| crystal | symmetry | case | theory | lattice constant a [Å] | lattice constant c [Å] | mean distance from the doped site to its 3 nearest neighbours [Å] | change in volume per atom [%] |
|---|---|---|---|---|---|---|---|
| hexagonal Ti4SnC2P | #187 | Sc_Ti defect (site 2 of 2), site fraction 1/16 | DFT-r2SCAN | 3.191 | 12.64 | 2.247 | 1.322 |